First-principles data

Calculations on orthorhombic AgGaSrZn₂ (space group Imm2) with PBEsol yield an electronic density of states near the Fermi level (within about 0.2 eV) of 0.495 states/eV per atom, a Hill-averaged shear modulus G_H of 18.56 GPa, a modulus of elasticity (Hill average) of 50.51 GPa, an unscreened plasma energy averaged over polarisation directions of 5.329 eV, a direction-averaged ρλ of 13.34 10⁻¹⁶ Ω m² and a polycrystalline Poisson's ratio ν (Hill average) of 0.361.